According to r²SCAN+D3(BJ)-ATM, the neutral strontium vacancy (VSr) (14-fold site) in Sr5InGe2 [Fmmm] (32 atoms per supercell, pure elements as reference) has an E_form of 1.67 eV.
At the SevenNet-l3i5 (machine-learned potential) level, the neutral arsenic vacancy (VAs) in Pd4Cu3As [I4/mmm] (32 atoms per supercell, pure elements as reference) shows an E_form of 1.56 eV.
At the DFT-PBEsol level, the neutral arsenic vacancy (VAs) (next to 4 Ga) in InGa2AsSb2 [Pm] (24 atoms per supercell, pure elements as reference) shows an E_form of 2.49 eV.
According to DFT-PBEsol, a neutral interstitial boron atom (B_i) in Hf4Zr3N8 [C2/m] (30 atoms per supercell, pure elements as reference) (remark: doubtful) has an E_form of 1.88 eV.
At the optPBE-vdW level, a neutral N interstitial in YNi4Zn8 [C2/m] (26-atom cell, from the pure elements) (remark: doubtful: it includes the strain energy of another functional's geometry) shows an E_form of 0.37 eV.
According to SevenNet-l3i5 (machine-learned potential), a neutral interstitial hydrogen atom (H_i) in Cd3InAlO6 [R3m] (33 atoms per supercell, pure elements as reference) has an E_form of -0.17 eV.
According to DFT (LDA), a neutral Ni vacancy in LuNi4Cd [F-43m] (24-atom cell, from the pure elements) (remark: doubtful: it includes the strain energy of another functional's geometry) has an E_form of 1.87 eV.
At the r²SCAN+SOC level, the neutral germanium vacancy (VGe) (site 5 of 11) in Ge11SiC4 [Pm] (48 atoms per supercell, pure elements as reference) (remark: doubtful: it includes the strain energy of another functional's geometry) shows an E_form of 0.36 eV.
According to MACE-MPA-0 (machine-learned potential), neutral antisite selenium on the bromine sublattice (SeBr) (site 1 of 2) in Tl2SeBr6 [I4/m] (36 atoms per supercell, pure elements as reference) has an E_form of 1.02 eV.
According to rev-vdW-DF2, a neutral Si vacancy (10-fold site) in HfTi3C2Si2 [Pm] (32-atom cell, from the pure elements) (remark: doubtful: it includes the strain energy of another functional's geometry) has an E_form of 1.10 eV.
At the hybrid DFT (HSE06) level, neutral antisite nitrogen on the carbon sublattice (NC) in Ti3NbC2N2 [Cmmm] (32 atoms per supercell, pure elements as reference) (remark: doubtful: it includes the strain energy of another functional's geometry) shows an E_form of -1.22 eV.
According to BEEF-vdW, the neutral silver self-interstitial (Ag_i) in Au12AgZn3 [P4/mmm] (32 atoms per supercell, pure elements as reference) (remark: doubtful: it includes the strain energy of another functional's geometry) has an E_form of 3.61 eV.
At the DFT-PBEsol level, a neutral interstitial copper atom (Cu_i) in Cd2Hg2STe3 [Pmm2] (32 atoms per supercell, pure elements as reference) shows an E_form of 1.35 eV.
According to r²SCAN+rVV10, neutral antisite tin on the sulfur sublattice (SnS) in TaSnSSe3 [P3m1] (24 atoms per supercell, pure elements as reference) (remark: doubtful: it includes the strain energy of another functional's geometry) has an E_form of 2.56 eV.
At the WC level, the neutral carbon vacancy (VC) in Nb2MoCN2 [P3m1] (24 atoms per supercell, pure elements as reference) (remark: doubtful: it includes the strain energy of another functional's geometry) shows an E_form of 2.94 eV.
According to rVV10, the neutral tungsten self-interstitial (W_i) in WMo2VSe8 [Pmm2] (24 atoms per supercell, pure elements as reference) has an E_form of 4.36 eV.
At the DFT-PBEsol level, the neutral lanthanum vacancy (VLa) (site 4 of 4) in CaLa9Y2 [P4/mmm] (24 atoms per supercell, pure elements as reference) shows an E_form of 1.63 eV.
According to hybrid DFT (HSE06), the neutral sulfur self-interstitial (S_i) in Cu2Cr3SbS8 [R-3m] (28 atoms per supercell, pure elements as reference) (remark: doubtful: it includes the strain energy of another functional's geometry) has an E_form of 2.73 eV.
At the DFT-PBEsol level, neutral antisite scandium on the platinum sublattice (ScPt) in ScPt2Zn [P6_3/mmc] (32 atoms per supercell, pure elements as reference) shows an E_form of 0.72 eV.
At the optB88-vdW level, the neutral sulfur vacancy (VS) in Hf4AuC2S [P-6m2] (32 atoms per supercell, pure elements as reference) (remark: doubtful: it includes the strain energy of another functional's geometry) shows an E_form of 4.41 eV.
At the DFT (r2SCAN) level, neutral antisite silver on the palladium sublattice (AgPd) (next to 2 Ag and 10 Pd) in Pd3Ag [Cmmm] (supercell size: 32 atoms, chemical potential limit: Ag-rich) shows an E_form of -0.15 eV.
According to r²SCAN+SOC, the neutral bismuth vacancy (VBi) (6-fold site) in Rh3Bi2S2 [R-3m] (28 atoms per supercell, pure elements as reference) has an E_form of 1.53 eV.
At the DFT (LDA) level, a neutral Co vacancy (site 1 of 2) in MoRu7Co2 [Cm] (30-atom cell, from the pure elements) (remark: doubtful: it includes the strain energy of another functional's geometry) shows an E_form of 2.86 eV.
According to DFT-PBEsol, a neutral O vacancy (site 4 of 4) in NaMnO4 [P21/c] (24-atom cell, from the pure elements) has an E_form of 1.64 eV.